First-principles data

| crystal | symmetry | system | method | remark | result |
|---|---|---|---|---|---|
| nitrogen substituting for oxygen in amorphous indium gallium oxide with In:Ga = 2:1 | - | at an O site originally bonded to Ga at 1.92 Å, Ga at 1.94 Å, In at 2.06 Å | r2SCAN | a learned potential made the glass; not checked against measurements, and a related check on crystals missed; the RPA puts such levels lower in energy; one site in one model; in a larger cell the conduction band may take its electrons | transition level below conduction band (+1/-1) -0.13 eV |
| wz-AlN with a cation-site Ga concentration of 50% | - | stress-free, one quasi-random Al24Ga24N48 cell, lowest unconstrained path found for polarization reversal in 48 formula units | r²SCAN+rVV10 | - | volume per cation site (at the transition state) 22.16 Å³; c/a ratio (at the transition state) 1.636; theoretical band gap (at the transition state) 3.21 eV |
| bare monoclinic-phase HfO2 (-111) substrate | - | O atom (bonded to C; 2.9 Å above the adsorbate-free surface's top heavy atom; one of 2 alike) of intact adsorbed Mo(CO)6, coverage 0.76 per nm² | HSE06 ΔSCF on r²SCAN+rVV10 geometries | its lab check passed, but had no case like this | core-level O 1s binding energy (from the vacuum level of the adsorbate-free surface, calibrated to one measured line) 538.30 eV; core-level O 1s binding-energy shift (relative to the substrate's own line) 2.82 eV |
| gaseous TaF5(OMe2) | - | - | PBE0-D3(BJ) | - | shortest Ta-F distance (centre to ligand) 1.842 Å; longest Ta-F distance (centre to ligand) 1.880 Å; Ta-O distance (centre to ligand) 2.236 Å; intrinsic atomic orbital charge on the central Ta 2.21 e; Bader charge on the central Ta 3.28 e |
| zinc-blende SiGe | F-43m | Au migration by the interstitial mechanism, an ordered alloy, path: the lowest for long-range travel, charge +1 | r2SCAN | not checked against measurements | migration barrier 0.42 eV |
| hydroxylated monoclinic ZrO2(-111), with 4.5 bridging OH per nm² | - | C atom (bonded to H and 2 C) of intact adsorbed hexafluoroacetylacetone (enol), coverage 0.75 per nm² | r²SCAN on r²SCAN+rVV10 geometries | at best metastable, as a reacted form is lower; a bond of the surface opens | Bader charge of C (ground state) 0.14 e; Bader charge of C (with the core hole, counting its charge) -1.21 e; adsorbate's gain of Bader electrons with the core hole (which overstates the charge transfer) 0.18 |
| diamond cubic Si | Fd-3m | Bi on Si's site, charge +1, no free-carrier scattering, 1e20 defects/cm³ | r²SCAN + T-matrix and Boltzmann transport | this method missed its lab check on dopants that give free carriers | mean phonon-defect scattering rate from the force-constant change alone (1 THz) 0.0098 ns⁻¹; mean phonon-defect scattering rate from the force-constant change alone (1.5 THz) 0.057 ns⁻¹; mean phonon-defect scattering rate from the force-constant change alone (2 THz) 0.23 ns⁻¹; mean phonon-defect scattering rate from the force-constant change alone (3 THz) 3.5 ns⁻¹; mean phonon-defect scattering rate from the force-constant change alone (4 THz) 48 ns⁻¹; mean phonon-defect scattering rate from the force-constant change alone (6 THz) 30 ns⁻¹ |
| amorphous SiO2 surface bearing 4.1 OH groups per nm² | - | reaction O-H* + Ru(acac)3 → O-Ru(acac)2* + Hacac (Ru(acac)3 = tris(acetylacetonato)ruthenium) at a full inhibitor layer of acetic acid (bound by AcOH + OH* → C2H3O2* + H2O; 3.4 per nm²), less one molecule per cell,, 1.45 nm² cell, gas at 10 Pa | transition-state theory on HSE06-D3(BJ)//r²SCAN+rVV10 | not checked against measurements; crowded by its periodic images; from a constrained structure, not a true saddle; one patch of a glass that a learned potential made; the slab has a lower form; the top may be a constrained point on the way into the layer; with estimated vibrations | Arrhenius activation energy of the reaction from the adsorbed state (250 °C) 1.77 eV; log10 of the rate constant of the reaction from the adsorbed state in s⁻¹ (250 °C) -6.6 |
| amorphous mixed oxide of indium, gallium and zinc in the atomic proportions 2:2:1 | - | Ga atom (bonded to 5 O at 1.91 to 1.98 Å), defect-free, quenched sample 4 | r²SCAN with semicore states | such values missed their lab check; a learned potential made the glass | quadrupole coupling C_Q of ⁷¹Ga -16.0 MHz |
| gaseous W(O)HCl3 | - | - | PBE0-D3(BJ) | - | W-O distance (centre to ligand) 1.667 Å; W-H distance (centre to ligand) 1.689 Å; shortest W-Cl distance (centre to ligand) 2.264 Å; longest W-Cl distance (centre to ligand) 2.279 Å; intrinsic atomic orbital charge on the central W 1.45 e; Bader charge on the central W 2.52 e |
| Ti_Se point defect in suspended monolayer 2H-WSe2 | - | - | HSE06 | such sites, shapes and spins missed their lab check | net spin moment (charge +1) 1 μB; distance from the Ti atom to its nearest neighbour, W (charge +1) 2.58 Å; Bader charge of the Ti atom (charge +1) 1.16 e; net spin moment (charge 0) 0.0 μB; distance from the Ti atom to its nearest neighbour, W (charge 0) 2.61 Å; Bader charge of the Ti atom (charge 0) 1.12 e |
| interstitial H in amorphous In-Ga-Sn-Zn oxide (In:Ga:Sn:Zn = 2:1:1:2) | - | charge -1, with H bonded to In at 1.88 Å, In at 1.88 Å, and 2.61 Å from the nearest O | r2SCAN | a learned potential made the glass; this method's wavenumbers just missed their lab check | highest harmonic wavenumber of H 1551 cm-1; Bader charge of H -0.42 e |
| C2H4 on the (0001) face of hydroxylated hexagonal La2O3 with 10.0 OH/nm² | - | coverage 0.83 per nm², intact | r²SCAN+rVV10 | one of several forms of this termination; the surface is metastable, as it has a lower form | net Bader charge on the adsorbate -0.01 e; vacuum level shift on adsorption 0.02 eV |
| OH-terminated α-Al2O3(0001) with 15.3 bridging OH nm⁻² | - | band of the O-H stretch of weakly hydrogen-bonded OH bonded to two Al (the lower in wavenumber of 2 such; one mode per cell) at the reacting site after the step O-H* + SiMe2(NMe2)2 → O-SiMe2(NMe2)* + HNMe2, 1.4 nm² cell | r²SCAN+rVV10 | not checked against measurements; the product may have lower forms | infrared intensity (per cell, field normal to the surface) 26 km/mol |
| Rh(EtCp)(CO)2 adsorbed on Rh(111) | - | - | r²SCAN+rVV10//rev-vdW-DF2 | the same calculation in rev-vdW-DF2 missed its lab check; the slab's lower magnetic state isn't used | adsorption energy (negative if bound) -3.89 eV; formation energy (against Rh(s), CH4(g), H2O(g) and H2(g)) 8.80 eV |
| single Sn atom on freestanding pristine monolayer TaS2 in the 1H phase | - | - | RPBE on rev-vdW-DF2 geometries | not checked against measurements | barrier to pass through the sheet from where it lands 5.96 eV |
| bare W(110) | - | surface W atom (bonded to 10 W, and to Ta of the adsorbate; level with the adsorbate-free surface's top heavy atom) beside reacted TaCl5 (split into Cl4Ta (on W) and Cl (on W)), coverage 0.88 per nm² | PBEsol ΔSCF on r²SCAN+rVV10 geometries | its lab check passed, but had no case like this; other products may be lower | core-level W 4f7/2 binding energy (from the Fermi level, calibrated to one measured line) 30.96 eV; core-level W 4f7/2 binding-energy shift (relative to the substrate's own line) -0.43 eV |
| electron-impact fragmentation of HfO(OH) gas into the positive ion HfO⁺ and the negative ion OH⁻ | - | - | r²SCAN-D4//ωB97X-D3(BJ) | not checked against measurements | thermochemical threshold energy at 0 K 11.13 eV |
| gas-phase reaction SbEt3 + H2O → SbEt2(OH) + C2H6 | - | - | CCSD(T)//PBE0-D3(BJ) | not checked against measurements; the barrier from the reactants' complex may be much higher | activation enthalpy at 298 K (one step, from separated reactants) 193.9 kJ/mol |
| amorphous InGaZnO4 with 6.9 OH groups per square nanometer | - | reaction O-Ti(NMe2)3* + H2O → O-Ti(NMe2)2(OH)* + HNMe2 (co-reactant's ligand exchange; following O-H* + Ti(NMe2)4 → O-Ti(NMe2)3* + HNMe2; the grafted Ti is bonded to two O of the surface), 1.16 nm² cell | transition-state theory on RPBE//r²SCAN+rVV10 | r2SCAN+rVV10 missed its lab check on barriers; a higher saddle may lie on the way; one patch of a glass that a learned potential made; the products lie above the transition state | log10 of the rate of crossing the barrier in s⁻¹ (from the gas at 1 Torr, per free site, 200 °C) -3.6; log10 of the rate of crossing the barrier in s⁻¹ (from the gas at 1 Torr, per free site, 300 °C) -2.7; log10 of the rate of crossing the barrier in s⁻¹ (from the gas at 1 Torr, per free site, 400 °C) -2.1; log10 of the rate constant of crossing the barrier in s⁻¹ (from the adsorbed state, 100 °C) 2.0; log10 of the rate constant of crossing the barrier in s⁻¹ (from the adsorbed state, 200 °C) 4.1; log10 of the rate constant of crossing the barrier in s⁻¹ (from the adsorbed state, 300 °C) 5.5 |
| c-In2O3 | - | point defect Mn_In, charge +1, spin 3/2, on the In site with 6 O at a mean 2.18 Å, about S6 symmetry, nucleus: Mn with 6 O at 1.96 Å, part of the defect and with the most spin | HSE06 | not checked against measurements | quadrupole coupling eQVzz/h of ⁵⁵Mn 10.8 MHz; field-gradient asymmetry η 0.00 |
| reaction Sc(CH3NC(CH3)NCH2)* → Sc* + CH3NC(CH3)NCH2* on Sc/Si-terminated ScSi(010) (axes c < a < b) | - | - | optB88-vdW//rev-vdW-DF2 | the same calculation in rev-vdW-DF2 missed its lab check; the program warned about an electronic state | activation barrier from the adsorbed reactant 1.59 eV |
| orthorhombic LiSr2Ge3 | Pnnm, No. 58 | r2SCAN structure, axes c < a < b | r²SCAN + spin-orbit coupling | - | mean Fermi velocity 5.57 ×10⁵ m/s |
| shorted ferroelectric capacitor with P4mm BaTiO3(001) meeting the terminal Co plane of CoAl(001) at both interfaces | - | 17 cation planes thick, ending in TiO2, CsCl-type CoAl strained to fit the film, abrupt single-domain model | spin-polarized r²SCAN+rVV10 on geometries relaxed without spin | the same calculation in HSE06 missed its lab check; carriers spilled into the film in r2SCAN+rVV10, so barriers and fields reflect a pinned band edge, not the interface | electron barrier (interface that the polarization points away from) 0.53 eV; electron barrier (interface that the polarization points toward) -0.05 eV; hole barrier (interface that the polarization points away from) 1.68 eV; hole barrier (interface that the polarization points toward) 2.26 eV |
| amorphous Ta2O5 with 4.7 OH per nm² | - | reaction O-H* + Zr(NMe2)4 → O-Zr(NMe2)3* + HNMe2 (first ligand exchange), 1.27 nm² cell | ωB97M-V//r²SCAN+rVV10 | r2SCAN+rVV10 missed its lab check on barriers; a barrierless path may exist; a lower path may exist; one patch of a glass that a learned potential made | activation barrier (from the adsorbed state) 0.06 eV; transition-state energy (relative to the separated reactants) -1.55 eV; reverse barrier (from the adsorbed products) 0.66 eV |
| bare Mo(110) surface | - | bis(ethylcyclopentadienyl)ruthenium adsorbed on a full inhibitor layer of aniline (bound by aniline → C6H6N* + ½ H2; 2.6 per nm²), less one molecule per cell,, 1.54 nm² cell | rev-vdW-DF2//r²SCAN+rVV10 | not checked against measurements | molecular adsorption energy (negative if bound) -0.75 eV |
| bare Cu(111) surface | - | reaction Ru(tmm)(CO)3 → Ru(tmm)(CO)2* + CO* (Ru(tmm)(CO)3 = tricarbonyl(trimethylenemethane)ruthenium) at a full inhibitor layer of butylamine (bound by BuNH2 → C4H10N* + ½ H2; 6.1 per nm²), less one molecule per cell,, 1.48 nm² cell | r²SCAN+rVV10 | an unconfirmed saddle | reacting Ru-C distance at the transition state 2.59 Å; reacting Ru-Cu distance at the transition state 2.84 Å; reacting C-Cu distance at the transition state 2.13 Å |
| fragmentation of the cyclic adsorbate C(CH2CH3)(SiI3)CHCHCHCH into ethyl-Cp and SiI3 adspecies on the silicon-terminated (111) facet of CoSi2 | - | - | harmonic transition-state theory on RPBE//rev-vdW-DF2 | - | log10 of the backward rate constant in s⁻¹ (300 °C, per site at unit coverages) -4.5; log10 of the reaction probability per collision from the gas (300 °C) -21.0 |
| c-BP | - | point defect Ge_B, charge +1 | PBEsol | from a small supercell, whose images affect the defect strongly | on-site force constant of Ge (in any direction) 21.9 eV/Å² |
| bare TiN(100) | - | bis(tert-butylimido)bis(dimethylamido)molybdenum adsorbed on a full inhibitor layer of pyridine (bound by pyridine → C5H4N* + ½ H2; 4.5 per nm²), less one molecule per cell,, 1.78 nm² cell, gas at 10 Pa | transition-state theory on optB88-vdW//r²SCAN+rVV10 | not checked against measurements; with estimated vibrations | log10 of the equilibrium fractional coverage by the intact molecule, ignoring reactions (250 °C) -7.3 |
| bare Ru(0001) | - | reaction HfI4 → HfI3* + I* at a full inhibitor layer of aniline (bound by aniline → C6H6N* + ½ H2; 1.9 per nm²), 1.57 nm² cell | r²SCAN+rVV10 | not checked against measurements; the inhibitors move aside, over an unknown barrier | reaction energy (from the separated reactants to the adsorbed products) -4.11 eV |
| (0001) hcp Os/(110) bcc W heterojunction | - | listed from the bottom up, matched at 15:14 surface cells, strained by up to 1%, each crystal's close-packed rows turned from the last one's by 11° | RPBE | the same calculation in r2SCAN missed its lab check; an idealized interface | work of adhesion (between the lower Os and the upper W) 4.84 J/m² |